{"compound": "Ti4CuGa", "space_group": "Cmmm", "method": "r²SCAN", "net spin moment [μ_B/atom]": 0.0}
{"compound": "Fe2Al", "space_group": "I4/mmm, tetragonal", "method": "r²SCAN", "remark": "metallic, and in good metals electrons carry most of the heat", "Pugh ratio (K/G)": 2.08, "longitudinal acoustic velocity [km/s]": 6.29, "shear-wave speed cs [km/s]": 3.40, "mean sound speed [km/s]": 3.80, "characteristic Debye temperature Θ [K]": 488, "minimum lattice thermal conductivity [W m-1 K-1]": 1.4}
{"compound": "CeEuCu4Si4", "space_group": "P4/mmm, tetragonal", "method": "r²SCAN", "μ_Ce [μB]": -0.75, "μ_Eu [μB]": 6.66}
{"compound": "La2Pd6AsP", "space_group": "Pmmn", "method": "r²SCAN", "La 5d electron count per atom (filled states)": 1.8, "band center ε_5d − EF of occupied La states [eV]": -3.08, "La 4f electron count per atom (filled states)": 0.2, "band center ε_4f − EF of occupied La states [eV]": -2.72, "Pd 4d electron count per atom (filled states)": 9.2, "band center ε_4d − EF of occupied Pd states [eV]": -3.53}
{"compound": "MgHfIr4Zn2", "space_group": "P4/mmm, tetragonal", "method": "r²SCAN", "DOS at the Fermi level [per eV per atom]": 0.31}
{"compound": "V2SiO7", "space_group": "Pa-3, cubic", "method": "r²SCAN", "Pugh ratio (K/G)": 1.35, "longitudinal acoustic velocity [km/s]": 6.83, "shear-wave speed cs [km/s]": 4.17, "mean sound speed [km/s]": 4.61, "characteristic Debye temperature Θ [K]": 576, "minimum lattice thermal conductivity [W m-1 K-1]": 1.5}
{"compound": "Ba5Ga2As6", "space_group": "Pbam", "method": "r2SCAN+rVV10", "band center ε_4s − EF of occupied As states [eV]": -10.16, "As 4p electron count per atom (filled states)": 4.3, "band center ε_4p − EF of occupied As states [eV]": -2.00}
{"compound": "ScMg2TiCu4", "space_group": "P4/mmm", "method": "r²SCAN", "bandwidth of hyperbolic dispersion [eV]": 0.00, "average interband ε₂ between 800 and 2500 nm": 32}
{"compound": "Rb3Tl2Cl3F2", "space_group": "I4/mmm", "method": "HSE", "calculated Eg (direct) [eV]": 5.05, "calculated Eg^SOC [eV]": 4.75, "calculated minimum vertical band gap in the presence of SOC [eV]": 4.88}
{"compound": "IrCuZn", "space_group": "C2/m, monoclinic", "method": "r²SCAN", "plasma energy [eV]": 3.91, "root mean square (RMS) electron velocity on the Fermi surface [×10⁵ m/s]": 4.61, "ρ·λ [×10⁻¹⁶ Ω m²]": 16.1, "minimum unscreened plasma frequency [eV]": 3.41, "maximum plasma energy ħω_p [eV]": 4.56, "resistivity–mean free path product along the best axis [×10⁻¹⁶ Ω m²]": 12.0}
{"compound": "SrAuTeO6", "space_group": "C2", "method": "r²SCAN", "enthalpy of formation [eV/atom]": -1.3}
{"compound": "Re2P", "space_group": "Pnma, orthorhombic", "method": "r²SCAN", "bare Drude plasma energy [eV]": 4.37, "minimum unscreened plasma energy over polarizations [eV]": 3.82, "solar absorptivity of the opaque material [%]": 48, "visible light transmission (VLT) through a 10 nm film [%]": 16, "bandwidth of hyperbolic dispersion [eV]": 0.00, "average interband ε₂ between 800 and 2500 nm": 16}
{"compound": "La2Co2Ge2C", "space_group": "C2/m, monoclinic", "method": "r²SCAN", "avg. Bader vol. (La) [Å³]": 21.7, "avg. Bader vol. (Co) [Å³]": 13.9, "avg. Bader vol. (Ge) [Å³]": 22.4, "avg. Bader vol. (C) [Å³]": 13.1}
{"compound": "YNiSi3", "space_group": "I4mm", "method": "r²SCAN", "mean Bader charge on yttrium atoms [e]": 1.72, "mean Bader charge on nickel atoms [e]": -0.99, "mean Bader charge on silicon atoms [e]": -0.24}
{"compound": "CsBe2AcF8", "space_group": "R-3, rhombohedral", "method": "r²SCAN", "avg. Bader vol. (Cs) [Å³]": 35.8, "avg. Bader vol. (Be) [Å³]": 1.3, "avg. Bader vol. (Ac) [Å³]": 22.6, "avg. Bader vol. (F) [Å³]": 16.7}
{"compound": "Mg2NbPt9", "space_group": "P4/mmm, tetragonal", "method": "r²SCAN", "density of states at the Fermi level with spin-orbit coupling [per eV per atom]": 0.71, "cohesion energy calculated with SO coupling [eV/atom]": 5.34}
{"compound": "CrPd14Sn", "space_group": "P4/mmm, tetragonal", "method": "r²SCAN", "Cr 3d electron count per atom (filled states)": 4.8, "band center ε_3d − EF of occupied Cr states [eV]": -1.79, "Pd 4d electron count per atom (filled states)": 9.3, "band center ε_4d − EF of occupied Pd states [eV]": -2.58, "Sn 5s electron count per atom (filled states)": 1.3, "band center ε_5s − EF of occupied Sn states [eV]": -8.35}
{"compound": "Sr2AuIn7", "space_group": "P-4m2", "method": "r²SCAN", "bandwidth of hyperbolic dispersion [eV]": 0.00, "average interband ε₂ between 800 and 2500 nm": 30}
{"compound": "Ta3Nb4Co6", "space_group": "R-3m, rhombohedral", "method": "r²SCAN", "density of states at the Fermi level with spin-orbit coupling [per eV per atom]": 1.00, "cohesion energy calculated with SO coupling [eV/atom]": 5.94}
{"compound": "Rb5PSe4F2", "space_group": "Amm2, orthorhombic", "method": "r2SCAN+rVV10", "NN P–Se separation [Å]": 2.20, "NN Rb–F separation [Å]": 2.66}
{"compound": "Ba3MgSn", "space_group": "P21/c, monoclinic", "method": "r²SCAN", "avg. Bader vol. (Ba) [Å³]": 36.5, "avg. Bader vol. (Mg) [Å³]": 47.1, "avg. Bader vol. (Sn) [Å³]": 59.2}
{"compound": "PdAg2Zn4", "space_group": "P2/m, monoclinic", "method": "r²SCAN", "C44 [GPa]": 21.0, "C55 [GPa]": 42.0, "C66 [GPa]": 9.2, "C15 [GPa]": -2.1, "C25 [GPa]": -6.0, "C35 [GPa]": 18.1}
{"compound": "Ti2GaSi3", "space_group": "Amm2, orthorhombic", "method": "r²SCAN", "enthalpy of formation [eV/atom]": -0.5}
{"compound": "Sr5Ga2P6", "space_group": "Pbam", "method": "r2SCAN+rVV10", "distance between nearest phosphorus atoms [Å]": 2.25, "NN Ga–P separation [Å]": 2.37, "NN Sr–P separation [Å]": 3.02}
{"compound": "TlCdZrF7", "space_group": "Cmcm, orthorhombic", "method": "r²SCAN", "enthalpy of formation [eV/atom]": -3.2}
{"compound": "KLiCdO2", "space_group": "C2/m, monoclinic", "method": "r²SCAN", "K 3p electron count per atom (filled states)": 6.0, "normalized first moment of the occupied K 3p projected density of states about the VBM [eV]": -12.85, "Cd 4d electron count per atom (filled states)": 10, "normalized first moment of the occupied Cd 4d projected density of states about the VBM [eV]": -6.87, "O 2p electron count per atom (filled states)": 5.3, "normalized first moment of the occupied O 2p projected density of states about the VBM [eV]": -1.37}
{"compound": "TiNb2Ga2", "space_group": "P4/mbm, tetragonal", "method": "r²SCAN", "real part ε1 of the complex permittivity for 633 nm light": 3.9, "imaginary part of the dielectric constant at a wavelength of 633 nm": 18}
{"compound": "Ti4TaRu", "space_group": "C2/m, monoclinic", "method": "r²SCAN", "Ru quadrupolar coupling constant CQ (absolute value) [MHz]": 62.1, "highest pure quadrupole resonance frequency of ruthenium [MHz]": 18.4}
{"compound": "C10H16N2S2", "space_group": "C2/c, monoclinic", "method": "r2SCAN+rVV10", "energy above the convex hull [meV per atom]": 121, "cohesive energy [eV/atom]": 4.45, "ρ_calc [g/cc]": 1.44}
{"compound": "ScMgNi", "space_group": "I4mm, tetragonal", "method": "r²SCAN", "enthalpy of formation [eV/atom]": -0.2}
{"compound": "Ba2Pd4GaSb3", "space_group": "P-4m2, tetragonal", "method": "r²SCAN", "density of states at the Fermi level with spin-orbit coupling [per eV per atom]": 0.56}
{"compound": "K2NaCo(NO2)6", "space_group": "Fm-3", "method": "r2SCAN+U", "energy above the convex hull [meV per atom]": 99, "ρ_calc [g/cc]": 2.74}